AM05 run on lead selenide PbSe2 in Pa-3, cubic, Cl substituting for Se (Cl_Se), sublattice concentration 1/16 finished: calculated largest energy gap near the Fermi level = 0.515 eV, calculated gap between the highest occupied and lowest unoccupied levels = 0.000 eV
PBEsol run on barium magnesium hydride BaMgH4 in Cmcm, orthorhombic, Bi substituting for Mg (Bi_Mg), sublattice concentration 1/8 finished: total spin magnetic moment of the cell = 1 Bohr magnetons, maximum local spin moment = 0.086 Bohr magnetons
AM05 run on ordered Mg0.5Hg0.5I in R-3m, rhombohedral, (11-20) face, thickness t = 6.1 Å finished: CBM depth below vacuum = 2.3 eV
r2SCAN run on Sr-Pb compound SrPb3 in Pm-3m, cubic finished: a-axis length = 5.007 Å, density = 9.381 g/cm^3, mean nearest-neighbour (NN) spacing = 3.541 Å, average distance from Sr to its 12 nearest neighbors = 3.541 Å
rVV10 run on F2 O6 P2 Zr1 in P-3m1, trigonal finished: frequency of the lowest Γ-point optical mode (negative values denote imaginary frequencies) = 23.65 cm^-1
r2SCAN run on Pd-Cu-Ga compound Pd4Cu3Ga2 in P-3m1, trigonal, (10-10) face, thickness t = 3.6 Å finished: mean nearest-neighbour (NN) spacing = 2.436 Å, film thickness (nucleus to nucleus) = 2.356 Å, closest atom–atom distance = 2.314 Å
SevenNet-0 (machine-learned potential) run on Co-Au-Sn compound CoAuSn4 in R-3m, rhombohedral, (10-10) face, thickness t = 7.7 Å finished: γ_surf = 0.5 J/m²
r2SCAN run on four-layer hexagonal BaRuO3 finished: near-Fermi-level density of states (DOS, window half-width ≈ 0.4 eV) = 0.587 states/eV per atom
PBEsol run on Ca1 O1 S1 Zn1 in P6_3mc, hexagonal, (11-20) face, thickness t = 9.3 Å finished: γ_surf = 0.8 J/m²
HSE06+D3 run on copper tin bromide Cu2SnBr6 in R-3, rhombohedral, nanosheet, 3-layer stack finished: mean nearest-neighbour (NN) spacing = 2.410 Å, geometric thickness (center to center of the outermost atoms) = 16.16 Å, mean layer spacing = 6.517 Å
PBEsol run on CdZn2Se2Te in P3m1, (11-20) surface, 4.2 Å film finished: γ_surf = 0.3 J/m²
PET-MAD-S 1.6 (machine-learned potential) run on Hf-Ti-W compound Hf3Ti2W in Cmmm, orthorhombic finished: volume = 20 Å³ per atom
HSE06 run on Cd1 Ge1 Na2 O4 in I-4, tetragonal finished: calculated bandgap = 3.8 eV
HSE06 run on yttrium nickel boride Y2Ni6B in Fm-3m, cubic, (111) face, thickness t = 13.4 Å (remark: doubtful: it includes the strain energy of another functional's geometry) finished: γ_surf = 1.3 J/m²
PBEsol+DMFT run on LaCoSb2 in P4/nmm, neutral Sb vacancy (8-fold site), 32-atom cell finished: highest long-lived on-site d-electron moment in the paramagnetic (PM) phase = 0.692 Bohr magnetons, largest unscreened (instantaneous) d-shell local moment = 1.494 Bohr magnetons
r2SCAN run on Co2 La3 N3 Si2 in I4/mmm, tetragonal, (100) face, thickness t = 7.5 Å finished: near-Fermi-level density of states (DOS, window half-width ≈ 0.2 eV) = 0.314 states/eV per atom